Simulation summary

Crystal & Space group & Case & Method & Calculated energy gap [eV] & experimental value \\
\hline
BaSrTi2O6 & P4mm & +1.6% biaxial strain in the (001) plane, other dimensions held & PBE0+D3(BJ)-ATM & 3.98 & Ba0.5Sr0.5TiO3 (alloy, Pm-3m): optical gap = 3.2 eV (film, spin-coated at 8000 rpm on Si(100), annealed 850 C, reflectance Tauc plot) \\